Calculated properties

PET-OMAD-S+D3(BJ) (machine-learned potential) run on Mg4I3Br5 [Cm] finished: energy of formation = -1.6 eV per atom
LDA run on Li2PdGa [F-43m] (remark: doubtful: it includes the strain energy of another functional's geometry) finished: energy of formation = -0.6 eV per atom
SevenNet-0 (machine-learned potential) run on thortveitite-type Mg2As2O7 [C2/m] finished: energy of formation = -1.9 eV per atom
PET-MAD-S 1.6 (machine-learned potential) run on Mg4CdSe5 [R3m] finished: energy of formation = -1.3 eV per atom
PBE run on zinc-blende SiGe (remark: doubtful: it includes the strain energy of another functional's geometry) finished: energy of formation = 0.0 eV per atom
PBEsol run on RuNiSi2 [P2_1] finished: energy of formation = -0.7 eV per atom
LDA run on SnGe2 [P-3m1] (remark: doubtful: it includes the strain energy of another functional's geometry) finished: energy of formation = 0.1 eV per atom
PET-OMAD-S (machine-learned potential) run on Sn2SiGe3 [P3m1] finished: energy of formation = 0.1 eV per atom
SevenNet-l3i5 (machine-learned potential) run on In5PAs4 [R3m] finished: energy of formation = -0.2 eV per atom
r²SCAN run on Sn2Si3C4Ge [P1] (remark: doubtful: it includes the strain energy of another functional's geometry) finished: energy of formation = 0.3 eV per atom
MACE-MPA-0 (machine-learned potential) run on Na2Bi2S3O [Imm2] finished: energy of formation = -0.8 eV per atom
r²SCAN run on vacancy-ordered double perovskite K2PtBr6 finished: energy of formation = -1.3 eV per atom [experimental value: formation enthalpy -1040 kJ/mol (single crystal, 298 K)]
PBE run on Ge3C2 [Cm] finished: energy of formation = 0.8 eV per atom
PBEsol run on Ge2Bi2S5 [Cm] finished: energy of formation = -0.3 eV per atom
r²SCAN run on Na3Ag2Cl5 [Immm] finished: energy of formation = -1.5 eV per atom
PBE run on VW2Ge2Si4 [Fmmm] finished: energy of formation = -0.2 eV per atom